Computed values

detailed balance with unit sticking on r²SCAN+rVV10//rev-vdW-DF2 gives SiBr3Cl adsorbed on Si-terminated NbSi2(10-12) (remark: the same calculation in rev-vdW-DF2 missed its lab check on binding energies) a log10 of the desorption rate constant in s⁻¹ (200 °C) of 12.2, a log10 of the desorption rate constant in s⁻¹ (300 °C) of 13.0 and a log10 of the desorption rate constant in s⁻¹ (400 °C) of 13.5.

LAK with a full core hole on r²SCAN geometries predicts that an O atom (neighbours Ga at 1.84 Å (which has 3 O), Zn at 1.95 Å (4 O), In at 2.16 Å (6 O); 3.06 Å from the defect) at an O vacancy (charge 0; the missing O was bonded to 1 In, 2 Ga and 1 Zn; nearest metals Ga at 1.7 Å, Zn at 1.8 Å, In at 2.4 Å, Ga at 2.5 Å and Ga at 3.4 Å) in amorphous InGaZnO4 of low density (5.53 g/cm³) (1 eV broadening, energy scale calibrated to ZnO's measured peak) (remark: not checked against measurements; a learned potential made the glass) has a peak cross-section of the O K-edge absorption (1st of 3 peaks) of 0.67 Mb, a peak cross-section of the O K-edge absorption (2nd of 3 peaks) of 0.73 Mb and a peak cross-section of the O K-edge absorption (3rd of 3 peaks) of 0.57 Mb.

PBEsol ΔSCF on r²SCAN+rVV10 geometries predicts that a C atom (bonded to 3 H and Si; C-Si 1.88 Å; one of 2 alike) of intact adsorbed trimethyl(pyrrolidino)silane on Al2O3 (amorphous, 7.2 surface OH per nm²) (coverage 0.90 per nm²) (remark: not checked against measurements; one small patch, and a learned potential made the glass; the surface is metastable, as it has a lower form; a bond of the surface opens) has a core-level C 1s binding-energy shift (relative to C bonded to 3 H and Si in gaseous SiMe3(NC4H8)) of 0.45 eV.

ωB97M-V/SMD//B3LYP-D4 gives the aqueous reaction H2O2 + Hf(NH2)3(NHHf(NH2)3) → Hf(NH2)4 + Hf(NH2)3(OOH) (undissociated molecules at 1 mol/L in pure water, no explicit solvent) (remark: checked against only a few measurements) a Gibbs energy of reaction at 25 °C of -63.6 kJ/mol and an electronic energy of reaction of -60.2 kJ/mol.

transition-state theory on rev-vdW-DF2 on r²SCAN+rVV10 geometries gives one HF molecule in SiCO glass without hydrogen (carbon content 9 at.%, represented by Si42C10O64) (remark: not checked against measurements; the glass is a bond-switching model; for the intact gas, which may also react with the glass; uncertain by an order of magnitude or more; a real film may be far more permeable; in some cells a lower path may be missing, or one of the path's saddles is unconfirmed, so the barrier may be too low) a log10 of the permeability in mol/(m s Pa) (dilute gas, 200 °C, median over 5 cells) of -14.6, a log10 of the permeability in mol/(m s Pa) (dilute gas, 400 °C, median over 5 cells) of -14.7 and a log10 of the permeability in mol/(m s Pa) (dilute gas, 900 °C, median over 5 cells) of -14.7.

r²SCAN gives a Ga atom (neighbours O at 1.82, 1.87 and 1.94 Å; nearest metal Zn at 2.80 Å; 2.2 Å from the defect) with the most spin in its sphere at an O vacancy (charge +1; the missing O was bonded to 1 In and 2 Ga; nearest metals In at 2.1 Å, Ga at 2.2 Å, Ga at 2.4 Å, Ga at 3.2 Å and In at 3.8 Å) in amorphous InGaZnO_x (In/Ga/Zn molar ratio 3/2/1) (remark: not checked against measurements; a learned potential made the glass; this method's Ga and In couplings were 30 to 70% too small in two measured radicals; the isotropic part lacks core polarization; this form is never the stable one in HSE06) an isotropic ⁶⁹Ga hyperfine coupling of 3140 MHz, a principal ⁶⁹Ga hyperfine value (smallest in size) of 3063 MHz, a principal ⁶⁹Ga hyperfine value (middle in size) of 3064 MHz and a principal ⁶⁹Ga hyperfine value (largest in size) of 3295 MHz.

r²SCAN+rVV10 on r²SCAN geometries predicts that interstitial Na in amorphous In2O3 (charge +1, Fermi level at mid-gap, mean over cells' lowest sites) (remark: not checked against measurements; a learned potential made the glass) has a solution energy (against bulk Na) of -2.58 eV and a solution energy (against a free Na atom) of -3.71 eV.

r²SCAN + T-matrix and Boltzmann transport predicts that a phosphorus-on-arsenic substitution in GaAs (neutral, 1e20 defects/cm³) (remark: this method missed its lab check) has a reduction of the lattice thermal conductivity at 300 K of 12 % and an added thermal resistivity at 300 K of 3.3 m K/kW.

PBEsol (partly with r²SCAN force constants) + T-matrix and Boltzmann transport gives a chlorine-on-nitrogen substitution in cubic BN (charge +2, no free-carrier scattering, 1e20 defects/cm³) (remark: the same calculation in r2SCAN missed its lab check on dopants that give free carriers; the defect's scattering is probably a little low; from a small supercell, whose images affect the defect strongly) a mean phonon-defect scattering rate (3 THz) of 0.11 ns⁻¹, a mean phonon-defect scattering rate (4 THz) of 0.39 ns⁻¹, a mean phonon-defect scattering rate (6 THz) of 2.6 ns⁻¹, a mean phonon-defect scattering rate (8 THz) of 15 ns⁻¹, a mean phonon-defect scattering rate (12 THz) of 210 ns⁻¹ and a mean phonon-defect scattering rate (16 THz) of 110 ns⁻¹.

harmonic transition-state theory on RPBE//rev-vdW-DF2 gives the reaction Al(CH3CH(CH2)CH3)(Cp)* → Al(Cp)* + CH3CH(CH2)CH3* on Al-terminated γ-TiAl(110) (remark: no saddle, as the path falls straight to the products) a log10 of the forward rate constant in s⁻¹ (200 °C) of 13.0, a log10 of the forward rate constant in s⁻¹ (300 °C) of 13.1, a log10 of the forward rate constant in s⁻¹ (400 °C) of 13.0 and a log10 of the backward rate constant in s⁻¹ (300 °C, per site at unit coverages) of 9.2.

HSE06 on r²SCAN geometries gives a Zn atom (bonded to 4 O at 1.96 to 1.99 Å) (the lower in coupling of 2 such) in a-In-Zn-O (cation ratio In:Zn = 1:2) (defect-free, quenched sample 1) (remark: such values missed their lab check; a learned potential made the glass; the sign means little, as η is near 1) a quadrupole coupling C_Q of ⁶⁷Zn of -13.5 MHz.

r²SCAN-D4//ωB97X-D3(BJ) predicts that the gas-phase ion-pair formation e⁻ + TiF4(SMe2) → TiF3(SMe2)⁺ + F⁻ + e⁻ (remark: not checked against measurements) has a thermochemical threshold energy at 0 K of 9.09 eV.